Computed values

Calculations on the elementary step Si<sub>2</sub>H<sub>6</sub>* ⟶ SiH<sub>3</sub>SiH<sub>2</sub>* + H* on a Rh(211) surface precovered with hexafluoroacetylacetonate at 1.7 nm⁻² (1.78 nm² cell, hfac: hexafluoroacetylacetonate) with r²SCAN+rVV10//rev-vdW-DF2 (remark: the same calculation in rev-vdW-DF2 missed its lab check on clean surfaces' barriers; an adsorbed state may be short-lived; only a state on top of the layer, and a chemisorbed one may have been missed; it may split as it lands; the layer has a lower arrangement that the search missed; the search may have missed a lower arrangement of the layer; the saddle is mainly another motion than the bond's breaking; the slab's lower magnetic state isn't used) yield a forward activation barrier from the adsorbed reactant of 0.00 eV.
Calculations on the reaction Al(CH2CHCH2)I2* → AlI2* + CH2CHCH2* on Al-terminated NiAl(100) with r²SCAN+rVV10//rev-vdW-DF2 (remark: the same calculation in rev-vdW-DF2 missed its lab check) yield a forward activation barrier from the adsorbed reactant of 0.41 eV and a transition-state energy referenced to the vapor-phase reactant of -3.52 eV.
Calculations on the reaction Ti(N(CH3)2)2Cl2* → Ti(CH3NCH2)(N(CH3)2)Cl2* + H* on Si-terminated C54-TiSi2(111) precovered with 8.8 Cl per nm² (1.36 nm² cell) with rev-vdW-DF2 (remark: this method missed its lab check on clean surfaces' barriers; the surface itself rearranges; the layer rearranges into a lower form than its reference; the barrier may be too high, as the path starts above the reactants' lowest state; counts from the reactant's rearranged layer; the top may be too high, as its layer is in a higher form than the reactant's; the search may have missed a lower arrangement of the layer; may include a further rebuilding of the surface) yield a forward activation barrier from the adsorbed reactant of 1.46 eV.
Calculations on the reaction cyclo[C(CH2CH3)(Si)CHCHCHCH]* → (EtCp)* + Si* on Co/Si-terminated CoSi2(110) with r²SCAN+rVV10//rev-vdW-DF2 (remark: the same calculation in rev-vdW-DF2 missed its lab check) yield a forward activation barrier from the adsorbed reactant of 0.80 eV.
Calculations on the reaction Pt(CH3)3(Cp)* → Pt(cyclo[CCHCHCHCH])(CH3)3* + H* on Si-terminated PtSi(011) (axes b < a < c) precovered with 5.7 Cl per nm² (1.58 nm² cell) with rev-vdW-DF2 (remark: this method missed its lab check on clean surfaces' barriers; the surface itself rearranges; the layer rearranges into a higher form than its reference, and a lower one may exist) yield a forward activation barrier from the adsorbed reactant of 1.32 eV and a transition-state energy referenced to the vapor-phase reactant of 0.89 eV.
Calculations on the reaction H2* → 2 H* on Ir(211) precovered with 2.2 (EtCp) per nm² (1.82 nm² cell) with optB88-vdW//rev-vdW-DF2 (remark: the same calculation in rev-vdW-DF2 missed its lab check on clean surfaces' barriers; the saddle is mainly another motion than the bond's breaking) yield a forward activation barrier from the adsorbed reactant of 0.09 eV and a reverse activation barrier from the separately adsorbed products of 1.21 eV.
With RPBE//rev-vdW-DF2, we obtain for SiClF* → SiCl* + F* on Si-terminated HfSi(210) (b < c < a) a forward activation barrier from the adsorbed reactant of 0.56 eV.
With rev-vdW-DF2, we obtain for the reaction (Cp)* → cyclo[CCHCHCHCH]* + H* on Al-terminated RuAl(100) precovered with 3.7 I per nm² (1.07 nm² cell) (remark: this method missed its lab check on clean surfaces' barriers) a forward activation barrier from the adsorbed reactant of 2.08 eV, a reverse activation barrier from the separately adsorbed products of 1.48 eV and a transition-state energy relative to that on the clean surface, both referenced to the gas phase of 0.53 eV.
Calculations on the dissociation of adsorbed Ni(NO) into adsorbed Ni and adsorbed NO on the Al-terminated Ni<sub>2</sub>Al<sub>3</sub>(10-11) surface with RPBE//rev-vdW-DF2 (remark: a ligand is bound by another atom than usual) yield a forward activation barrier from the adsorbed reactant of 0.30 eV.
With optB88-vdW//rev-vdW-DF2, we obtain for the reaction HI* → H* + I* on Al-terminated θ-CuAl2(001) precovered with 6.8 I per nm² (1.46 nm² cell) (remark: the same calculation in rev-vdW-DF2 missed its lab check on clean surfaces' barriers; the surface itself rearranges; the barrier may be too low, as DFT didn't follow the whole path) a forward activation barrier from the adsorbed reactant of 0.81 eV, a reverse activation barrier from the separately adsorbed products of 1.12 eV and a transition-state energy referenced to the vapor-phase reactant of 0.50 eV.
Calculations on CH<sub>3</sub>CH<sub>2</sub>I* → CH<sub>2</sub>CH<sub>2</sub>I* + H* on Mo(110) precovered with 10.7 F/nm² (1.12 nm² cell) with rev-vdW-DF2 (remark: this method missed its lab check on clean surfaces' barriers; the layer has a lower arrangement that the search missed; the barrier may be too high, as the path starts above the reactants' lowest state; the layer rearranges into a higher form than its reference, and a lower one may exist) yield a forward activation barrier from the adsorbed reactant of 0.95 eV.
With optB88-vdW//rev-vdW-DF2, we obtain for the reaction BH2OC(CF3)(CHC(CF3)(O))* → hfac* + BH2* on Ru(0001) (hfac: hexafluoroacetylacetonate) (remark: the same calculation in rev-vdW-DF2 missed its lab check; a lower, chelated state may have been missed) a forward activation barrier from the adsorbed reactant of 0.72 eV.
With optB88-vdW//rev-vdW-DF2, we obtain for the reaction Hf(N(CH3)2)3(NH2)(Cp)* → Hf(N(CH3)2)3(Cp)* + NH2* on Hf/N-terminated HfN(100) (remark: the same calculation in rev-vdW-DF2 missed its lab check; only an estimate, as no saddle converged) a forward activation barrier from the adsorbed reactant of 0.88 eV.
With r²SCAN+rVV10//rev-vdW-DF2, we obtain for the SiH<sub>3</sub>CH<sub>3</sub>* → SiH<sub>2</sub>CH<sub>3</sub>* + H* step on Ni-terminated δ-Ni<sub>2</sub>Si(100), indexed with b < a < c, at an Cl precoverage of 5.7 nm⁻² (1.05 nm² cell) (remark: the same calculation in rev-vdW-DF2 missed its lab check on clean surfaces' barriers; the saddle is mainly another motion than the bond's breaking) a forward activation barrier from the adsorbed reactant of 0.34 eV, a transition-state energy referenced to the vapor-phase reactant of -1.45 eV and a transition-state energy relative to that on the clean surface, both referenced to the gas phase of 0.43 eV.
Calculations on the reaction SiF* → F* + Si* on Si-terminated ZrSi2(021) (axes c < a < b) with RPBE//rev-vdW-DF2 yield a forward activation barrier from the adsorbed reactant of 1.26 eV.
With RPBE//rev-vdW-DF2, we obtain for the elementary step WCl<sub>6</sub>* → WCl<sub>5</sub>* + Cl* on tetragonal WSi<sub>2</sub>(112) (Si termination) with CH<sub>3</sub> pre-adsorbed at 4.8 per nm² (1.24 nm² cell) (remark: includes a transfer of charge that depends on the cell, and is probably overstated; the barrier may be too high, as the path starts above the reactants' lowest state; the layer rearranges into a higher form than its reference, and a lower one may exist; the reactant is unbound in this method, so this means little) a forward activation barrier from the adsorbed reactant of 0.72 eV.
With RPBE//rev-vdW-DF2, we obtain for the reaction SiHCl3* → SiCl3* + H* on Si-terminated tetragonal MoSi2(112) precovered with 8.1 Cl per nm² (1.24 nm² cell) (remark: the surface itself rearranges; the layer has a lower arrangement that the search missed; the layer rearranges into a higher form than its reference, and a lower one may exist; may include a further rebuilding of the surface; the reactant is unbound in this method, so this means little) a forward activation barrier from the adsorbed reactant of 3.35 eV.
With rev-vdW-DF2, we obtain for the reaction Mo(C6H6)2* → Mo(cyclo[CCHCHCHCHCH])(C6H6)* + H* on Mo/N-terminated β-Mo2N(001) (remark: this method missed its lab check; an adsorbed state has a lower form, perhaps behind a barrier) a forward activation barrier from the adsorbed reactant of 0.28 eV.
With RPBE//rev-vdW-DF2, we obtain for the reaction Al(CH3)2Cl* → Al(CH3)2* + Cl* on Al/Rh-terminated RhAl(110) precovered with 3.0 CH2CHCH2 per nm² (1.01 nm² cell) a forward activation barrier from the adsorbed reactant of 0.80 eV, a transition-state energy referenced to the vapor-phase reactant of 0.85 eV and a transition-state energy relative to that on the clean surface, both referenced to the gas phase of 1.27 eV.
With r²SCAN+rVV10//rev-vdW-DF2, we obtain for CHNH* dissociating to CNH* + H* on Al/Cu-terminated η2-CuAl(001) (b < c < a) (remark: the same calculation in rev-vdW-DF2 missed its lab check) a forward activation barrier from the adsorbed reactant of 1.71 eV.
With RPBE//rev-vdW-DF2, we obtain for decomposition of adsorbed SiI<sub>2</sub>N(CH<sub>3</sub>)<sub>2</sub> to adsorbed N(CH<sub>3</sub>)<sub>2</sub> and adsorbed SiI<sub>2</sub> on Si/Ti-terminated Ti<sub>5</sub>Si<sub>3</sub>(0001) (remark: the program warned about an electronic state) a forward activation barrier from the adsorbed reactant of 1.19 eV.
With rev-vdW-DF2, we obtain for SiCl<sub>3</sub>CH<sub>3</sub>* → CH<sub>3</sub>* + SiCl<sub>3</sub>* on Si-terminated Mo<sub>5</sub>Si<sub>3</sub>(110) (remark: this method missed its lab check; a lower path, on which other bonds change too, may exist; only an estimate, as no saddle converged) a forward activation barrier from the adsorbed reactant of 1.28 eV and a transition-state energy referenced to the vapor-phase reactant of 0.86 eV.
Calculations on the reaction Ni(CH2CHCH2)(Cp)* → Ni(cyclo[CCHCHCHCH])(CH2CHCH2)* + H* on Ni/Si-terminated NiSi(111) precovered with 2.6 Si per nm² (1.16 nm² cell) with optB88-vdW//rev-vdW-DF2 (remark: the same calculation in rev-vdW-DF2 missed its lab check on clean surfaces' barriers) yield a forward activation barrier from the adsorbed reactant of 1.47 eV and a transition-state energy referenced to the vapor-phase reactant of -0.50 eV.
With r²SCAN+rVV10//rev-vdW-DF2, we obtain for the reaction CoH(PF3)4* → Co(PF3)4* + H* on Co/Si-terminated CoSi(100) precovered with 6.4 Cl per nm² (1.56 nm² cell) (remark: the same calculation in rev-vdW-DF2 missed its lab check on clean surfaces' barriers; the slab's lower magnetic state isn't used) a forward activation barrier from the adsorbed reactant of 1.21 eV and a transition-state energy referenced to the vapor-phase reactant of 0.61 eV.